DFT (r2SCAN) predicts that a Si vacancy with added 3 H near the interface of nitrided SiO2 on 4H-SiC(11-20) (2.2 Å into the 4H-SiC from interface 1) (remark: one site in one model; a metastable level in HSE06; the defect moves or rebonds away from this site; includes a wider rearrangement of the stack; its depth differs with its charge; the same calculation in HSE06 missed its lab check) has a transition level above valence band of 4H-SiC (+3/+2) of 0.15 eV.